Calculated properties

Crystal  System  Method  Remark  Ionization energy [eV]
diantimony triselenide (Sb2Se3)  free-standing 2D crystal, parallel bilayer, Se-on-Sb stacking  optB88-vdW  -  5.5
Bi2 Pb1 Te4  free-standing 2D crystal  LDA  -  5.6
SnSb2Te4  sheet, two layers, parallel, Te over Sb  GGA-PBE  -  4.7
moly disulfide (MoS2)  free-standing 2D crystal  r2SCAN+rVV10  -  6.1
ordered In0.5Ga0.5Se  free-standing 2D crystal  PBE+D3(BJ)  doubtful  6.0
S1 Te1 W1  free-standing 2D crystal, two monolayers stacked with a 180° twist, sulfur above tungsten  HSE06@PBE  doubtful: the smearing may have much effect on the result  3.4
Bi1 Ge2 Sb1 Se5  free-standing 2D crystal, 180°-twisted bilayer with Se directly above non-interfacial Se  RPBE  doubtful  4.7
Bi1 Sb1 Se3  free-standing 2D crystal, two monolayers stacked with a 180° twist, selenium above antimony  MS2  doubtful  5.5
Bi2 Se1 Te2  free-standing 2D crystal, 180°-twisted bilayer, Te-on-Te stacking  r2SCAN+D3(BJ)  doubtful  6.0
Mo1 S1 Te1  free-standing 2D crystal, parallel bilayer, S-on-Te stacking  HSE  doubtful  3.4
zirconium disulphide (ZrS2)  free-standing 2D crystal, two stacked monolayers, same orientation, sulfur above deeper-lying sulfur  LDA  -  6.5
ordered InSe0.5S0.5  free-standing 2D crystal  r2SCAN+rVV10  doubtful  6.6